Computed values

- oxygen vacancy with incorporated fluorine near the interface between amorphous Al2O3 and the amorphous SiO2 beneath it, 1.7 angstroms inside the SiO2 (amorphous) from interface 1: HSE06 (remark: one site in one model; not checked against measurements) binding energy relative to interstitial F 4.7 Å into amorphous SiO2, bound positive, Fermi level at the amorphous Al2O3 valence band edge 4.18 eV, F dissociation energy to interstitial F 4.7 Å into a-SiO2, E_F at mid-gap of a-Al2O3 4.16 eV